V3TeI4Cl3 (space group Cm) by r²SCAN+U+rVV10 → mean Bader basin volume (V) 11.1 Å³, mean Bader basin volume (Te) 37.3 Å³, mean Bader basin volume (I) 40.3 Å³, mean Bader basin volume (Cl) 29.8 Å³
GaBr2 (space group R3c) by r²SCAN+rVV10 → mean Bader basin volume (Ga) 18.6 Å³, mean Bader basin volume (Br) 36.5 Å³
monoclinic AgNa₂O₄Pt (space group P2/m, #10) by r2SCAN meta-GGA → mean Bader basin volume (Na) 8.0 Å³, mean Bader basin volume (Ag) 17.0 Å³, mean Bader basin volume (Pt) 12.9 Å³, mean Bader basin volume (O) 12.8 Å³
tetragonal Ba₂P₃Pd₇Zn (space group I4̄m2, #119) by r2SCAN meta-GGA → mean Bader basin volume (Ba) 23.0 Å³, mean Bader basin volume (Pd) 18.5 Å³, mean Bader basin volume (Zn) 12.1 Å³, mean Bader basin volume (P) 18.0 Å³
orthorhombic Ba₂Ca₃Cu₄O₁₁Tl (space group Pmm2, #25) by r2SCAN meta-GGA → mean Bader basin volume (Tl) 19.0 Å³, mean Bader basin volume (Ba) 21.8 Å³, mean Bader basin volume (Ca) 11.0 Å³, mean Bader basin volume (Cu) 10.5 Å³, mean Bader basin volume (O) 12.8 Å³
monoclinic Mn₆NaO₂₄P₇ (space group P2₁/m, #11) by r²SCAN+U → mean Bader basin volume (Na) 10.3 Å³, mean Bader basin volume (Mn) 10.4 Å³, mean Bader basin volume (P) 2.8 Å³, mean Bader basin volume (O) 14.9 Å³
Ca3Au4Ga4 (space group Immm) by r2SCAN meta-GGA → mean Bader basin volume (Ca) 14.3 Å³, mean Bader basin volume (Au) 28.0 Å³, mean Bader basin volume (Ga) 20.4 Å³
tetragonal Ni₃PtSn₄Sr₂ (space group P4̄m2, #115) by r2SCAN meta-GGA → mean Bader basin volume (Sr) 18.6 Å³, mean Bader basin volume (Ni) 18.0 Å³, mean Bader basin volume (Pt) 25.6 Å³, mean Bader basin volume (Sn) 24.0 Å³
BaGa2Sn (space group Pnma) by r2SCAN meta-GGA → mean Bader basin volume (Ba) 28.6 Å³, mean Bader basin volume (Ga) 24.8 Å³, mean Bader basin volume (Sn) 31.1 Å³
rhombohedral In₄Mg₂ScSr (space group R3̄m, #166) by r2SCAN meta-GGA → mean Bader basin volume (Sr) 23.2 Å³, mean Bader basin volume (Sc) 13.5 Å³, mean Bader basin volume (Mg) 8.3 Å³, mean Bader basin volume (In) 40.0 Å³
orthorhombic Au₂P₂Sn (space group Cmcm, #63) by r2SCAN meta-GGA → mean Bader basin volume (Au) 23.5 Å³, mean Bader basin volume (Sn) 24.5 Å³, mean Bader basin volume (P) 15.9 Å³
Y3Sc4 (space group C2/m) by r2SCAN meta-GGA → mean Bader basin volume (Y) 27.3 Å³, mean Bader basin volume (Sc) 28.9 Å³
hexagonal Cu₁₅Ni (space group P6̄m2, #187) by r2SCAN meta-GGA → mean Bader basin volume (Ni) 11.6 Å³, mean Bader basin volume (Cu) 11.4 Å³
tetragonal AlPd₆Zr (space group P4/mmm, #123) by r2SCAN meta-GGA → mean Bader basin volume (Zr) 12.3 Å³, mean Bader basin volume (Pd) 17.0 Å³, mean Bader basin volume (Al) 7.9 Å³
orthorhombic FeNTi₃ (space group Cmcm, #63) by r2SCAN meta-GGA → mean Bader basin volume (Ti) 10.5 Å³, mean Bader basin volume (Fe) 20.4 Å³, mean Bader basin volume (N) 11.3 Å³
hexagonal GaNbTi (space group P6₃/mmc, #194) by r2SCAN meta-GGA → mean Bader basin volume (Ti) 11.2 Å³, mean Bader basin volume (Nb) 17.9 Å³, mean Bader basin volume (Ga) 19.6 Å³
Ca2Mn2C2N (space group C2/m) by r2SCAN meta-GGA → mean Bader basin volume (Ca) 13.1 Å³, mean Bader basin volume (Mn) 10.9 Å³, mean Bader basin volume (C) 16.8 Å³, mean Bader basin volume (N) 13.3 Å³
rhombohedral GeIr₃Sc₂ (space group R3̄m, #166) by r2SCAN meta-GGA → mean Bader basin volume (Sc) 10.7 Å³, mean Bader basin volume (Ir) 21.2 Å³, mean Bader basin volume (Ge) 13.3 Å³
monoclinic Ni₂Se₄V (space group C2/m, #12) by r2SCAN meta-GGA → mean Bader basin volume (Ni) 10.9 Å³, mean Bader basin volume (V) 10.2 Å³, mean Bader basin volume (Se) 23.4 Å³
monoclinic cesium tungstate (space group C2/m, #12) by r2SCAN meta-GGA → mean Bader basin volume (Cs) 35.8 Å³, mean Bader basin volume (W) 12.3 Å³, mean Bader basin volume (O) 19.8 Å³
tetragonal Al₄Ca₂CuZn₃ (space group P4̄m2, #115) by r2SCAN meta-GGA → mean Bader basin volume (Ca) 14.4 Å³, mean Bader basin volume (Cu) 22.4 Å³, mean Bader basin volume (Zn) 25.8 Å³, mean Bader basin volume (Al) 15.0 Å³
rhombohedral CaMn₄S₈ (space group R3̄m, #166) by r2SCAN meta-GGA → mean Bader basin volume (Ca) 11.9 Å³, mean Bader basin volume (Mn) 9.9 Å³, mean Bader basin volume (S) 26.7 Å³
rhombohedral H₉Mn₂Rb₃ (space group R3̄c, #167) by r2SCAN meta-GGA → mean Bader basin volume (Rb) 29.1 Å³, mean Bader basin volume (Mn) 12.5 Å³, mean Bader basin volume (H) 12.6 Å³
monoclinic Cl₆CsK₃Tl₂ (space group C2/m, #12) by r²SCAN+rVV10 → mean Bader basin volume (Cs) 37.4 Å³, mean Bader basin volume (K) 21.5 Å³, mean Bader basin volume (Tl) 33.5 Å³, mean Bader basin volume (Cl) 37.0 Å³